Task: estimate the r2SCAN+rVV10 result for a (10-12)-oriented magnesium telluride surface [P6_3/mmc].
Answer: surface formation energy 0.6 J/m2

Task: estimate the DFT (r2SCAN) result for a (114)-oriented NW7 surface [I4/m].
Answer: surface formation energy 3.3 J/m2

Task: estimate the DFT (r2SCAN) result for a (110)-oriented Fe2Pd surface [Fd-3m].
Answer: surface formation energy 2.0 J/m2

Q: What does DFT (r2SCAN) give for the (10-14) surface of Co4Cr2O9 [P321] (remark: may be polar)?
A: The surface formation energy is 1.9 J/m2.